crystal  symmetry  case  theory  ¹¹B nuclear quadrupole coupling eQV_zz/h [MHz]  Voronoi spin population of the atom [electrons]
h-boron nitride  P63/mmc  H in an interstitial position next to O incorporated on the N sublattice, at the measured lattice, charge +1, spin 1/2, about Cs symmetry, nucleus: B with 3 N at 1.44 to 1.46 Å, 2.35 Å from the atom with the most spin, mean of 2 alike  r²SCAN on HSE06 geometries  3.74  0.004